the reaction AlH(CH3)2* → Al(CH3)2* + H* on Al/Ir-terminated IrAl(110) by optB88-vdW//rev-vdW-DF2 (remark: the same calculation in rev-vdW-DF2 missed its lab check; a bond is so stretched that an adsorbate may be little more than its pieces; it probably has a faster way to split) -> activation barrier from the adsorbed reactant 0.33 eV
a 2-atom Co cluster on Pt(111), lowest form found, unreacted with the surface by r2SCAN+rVV10 (remark: this method missed its lab check; includes a change of the slab's own moment; the program warned about an electronic state; the reference is hcp Co, though this method puts fcc lower) -> energy per atom relative to the bulk metal 0.74 eV
Si, selenium–fluorine defect pair (Se<sub>Si</sub>–F<sub>i</sub>), charge +1, C1 symmetry, atom: the defect's F, with 1 Si as neighbours by r2SCAN meta-GGA -> on-site force constant (stiffest axis, with all other atoms held) 31.1 eV/Å², on-site force constant (middle axis, with all other atoms held) 1.17 eV/Å², on-site force constant (softest axis, with all other atoms held) 0.72 eV/Å²
a-SiO<sub>2</sub> with OH coverage of 4.1 nm⁻², Al atom (bonded to H and 2 C, and to O of the surface) of intact adsorbed AlHMe2, 0.69 nm⁻² coverage by r2SCAN ΔSCF on r2SCAN+rVV10 geometries (remark: not checked against measurements; one small patch, and a learned potential made the glass; the surface is metastable, as it has a lower form; at best metastable, as a reacted form is lower) -> core-level Al 2p3/2 binding-energy shift (relative to Al bonded to H and 2 C in gaseous AlHMe2) -1.63 eV, initial-state part of the Al 2p3/2 shift (relative to Al bonded to H and 2 C in gaseous AlHMe2) -0.69 eV, final-state (screening) part of the Al 2p3/2 shift (relative to Al bonded to H and 2 C in gaseous AlHMe2) -0.94 eV
previously adsorbate-free (110) face of rutile-structure TiO<sub>2</sub> loaded with 2.6 HBr per square nanometer, 1.15 nm² slab cell by r2SCAN+rVV10 (remark: sensitive to the slab's thickness) -> mean Bader charge (added H bonded to 1 O) 0.62 e, mean H-O bond length (added H bonded to 1 O) 0.975 Å
ferroelectric LiTaO<sub>3</sub> (R3c), substitutional ruthenium on the tantalum site by HSE06 hybrid DFT -> distance from the Ru atom to its nearest neighbour, O (charge -3) 2.05 Å, displacement of the Ru atom from the lattice site (charge -3) 0.12 Å
AlN, hydrogen–nitrogen defect pair (H<sub>i</sub>–N<sub>i</sub>), charge -1, spin 1/2, about Cs symmetry, nucleus: H with 1 N at 1.01 Å, part of the defect, 2.81 Å from the atom with the most spin by HSE06 hybrid DFT (remark: this charge is never the stable one) -> principal ¹H hyperfine value (smallest in size) 60.1 MHz, principal ¹H hyperfine value (middle in size) 76.2 MHz, principal ¹H hyperfine value (largest in size) 89.0 MHz
gaseous HfCp2(OMe)⁻, singlet, anion of: bis(cyclopentadienyl)(methoxo)hafnium by B2GP-PLYP-D3(BJ)//ωB97X-D3(BJ) (remark: more diffuse functions might bind the anion more; the ion is at best metastable) -> electronic energy of the triplet relative to the singlet 0.80 eV